Simulation summary

- bare buckled-dimer Si(100)-p(2×2) + F (5.1 nm⁻²), recoil ejection of F from the surface, kick along the outward normal to the F atom, which has 1 F-Si bond to the surface and is outermost, 1.18 nm² cell at 0 K: HSE06 on r2SCAN geometries (remark: the same calculation in r2SCAN missed its lab check on differences between elements' cohesive energies) frozen-atom removal energy (to take neutral F far away with every atom frozen) 5.62 eV
- β-Si3N4(0001) with NH2 and NH coverages of 6.0 and 6.0 nm⁻², recoil ejection of Si(NH2) from the surface, kick along the outward normal to the group Si(NH2) as a whole, which has 3 Si-N bonds to the surface and whose Si lies 2.27 Å below the highest atom, 1.50 nm² cell at 0 K: HSE06 on r2SCAN geometries (remark: not checked against measurements) frozen-atom removal energy (to take neutral Si(NH2) far away with every atom frozen) 12.89 eV